crystal	method	log10 of the contact resistivity in Ω cm²
S substituting for Si in plane 1 (site 3, 2 Ti, 2 Ge and 1 Si neighbors) of the amorphous Ti0.50(Si,Ge)0.50/Si0.5Ge0.5 interface (wide sample 3)	a tunnelling model on HSE06 + spin-orbit coupling	-8.77
Se-doped a-Ti0.33(Si,Ge)0.67/Si0.5Ge0.5 contact sample 4 (dopant on Si site 1, plane 4, coordination: 1 Ge + 3 Si)	a tunnelling model on HSE06 + spin-orbit coupling	-9.39
P_Si point defect in layer 2 of Si0.5Ge0.5/a-Ni0.50(Si,Ge)0.50 interface sample 4 (site 4, coordination environment: 1 Ni, 2 Ge, 2 Si)	a tunnelling model on HSE06 + spin-orbit coupling	-8.78
As-for-Si substitution at plane 4, site 2 (4-fold coordinated by Si) in a-Co0.50Si0.50-on-Si contact sample 2	a tunnelling model on HSE06 + spin-orbit coupling	-9.40
B-for-Si substitution at plane 3, site 1 (4-fold coordinated by Si) in a-Ni0.50Si0.50-on-Si contact sample 4	a tunnelling model on HSE06 + spin-orbit coupling	-9.43
substitutional Sb on Ge site 3 of plane 5, with 2 Ge and 2 Si nearest neighbors, in sample 22 of an amorphous Ti0.50(Si,Ge)0.50 contact to Si0.5Ge0.5	a tunnelling model on HSE06 + spin-orbit coupling	-9.49
As replacing Si in atomic plane 2 of the interface between amorphous Ti0.50Si0.50 and Si (site 7, coordinated to 2 Ti and 4 Si, wide sample 1)	a tunnelling model on HSE06 + spin-orbit coupling	-9.34
B-for-Si substitution at plane 3, site 2 (4-fold coordinated by Si) in a-Ti0.50Si0.50-on-Si contact sample 26	a tunnelling model on HSE06 + spin-orbit coupling	-8.69
As for Ge in the film (site 3, with 1 Ti and 3 Ge as neighbours) at a contact of amorphous Ti0.50(Si,Ge)0.50 on Si0.5Ge0.5, sample 11	a tunnelling model on HSE06 + spin-orbit coupling	-8.54
substitutional S on Ge site 7 (4 Ti and 1 Ge neighbors) in the film of the amorphous Ti0.50Ge0.50/Ge contact (sample 2)	a tunnelling model on HSE06 + spin-orbit coupling	-9.11
P in a void on the film side of the a-Ti0.62(Si,Ge)0.38/Si0.5Ge0.5 interface (sample 4, site 1, coordinated by 4 Ti, 2 Ge and 1 Si)	a tunnelling model on HSE06 + spin-orbit coupling	-8.58
Ga_Si point defect in layer 2 of Si0.5Ge0.5/a-Ti0.50(Si,Ge)0.50 interface sample 2 (site 2, coordination environment: 1 Ti, 2 Ge, 2 Si)	a tunnelling model on HSE06 + spin-orbit coupling	-8.76
Sb-doped a-Ni0.50(Si,Ge)0.50/Si0.5Ge0.5 contact sample 4 (dopant on Si site 2, plane 5, coordination: 3 Ge + 1 Si)	a tunnelling model on HSE06 + spin-orbit coupling	-9.39
Se for Si in the film (site 6, with 7 Ti and 2 Si as neighbours) at a contact of amorphous Ti0.50Si0.50 on Si, wide sample 3	a tunnelling model on HSE06 + spin-orbit coupling	-9.22
Sb for Si in plane 3 (site 3, with 4 Si as neighbours) at a contact of amorphous Ni0.50Si0.50 on Si, sample 4	a tunnelling model on HSE06 + spin-orbit coupling	-9.30
Al replacing Ge in layer 2 at an amorphous Ti0.33(Si,Ge)0.67 contact to Si0.5Ge0.5 (sample 4, site 4, nearest neighbours: 1 Ti, 3 Ge, 1 Si)	a tunnelling model on HSE06 + spin-orbit coupling	-9.05
Sn-for-Si substitution in layer 1 of a-Mo0.33Si0.67/Si interface sample 1 (site 2, NN: 2 Mo + 3 Si)	a tunnelling model on HSE06 + spin-orbit coupling	-8.55
S-for-Si substitution in layer 2 of a-Ti0.50Si0.50/Si interface sample 11 (site 1, NN: 1 Ti + 4 Si)	a tunnelling model on HSE06 + spin-orbit coupling	-9.16
As for Ge in plane 3 (site 1, with 4 Ge as neighbours) at a contact of amorphous Ti0.50Ge0.50 on Ge, sample 2	a tunnelling model on HSE06 + spin-orbit coupling	-9.42
P replacing Si in atomic plane 1 of the interface between amorphous Ti0.50Si0.50 and Si (site 6, coordinated to 4 Ti and 3 Si, wide sample 4)	a tunnelling model on r2SCAN (VASP, relaxed)	-9.33